First-principles data

Compound & Symmetry & Theory & Volume [Å³/atom] \\
\hline
hexagonal Al$_{2}$Au$_{2}$ZrHf & No. 189 & GGA-PBEsol & 18.1 \\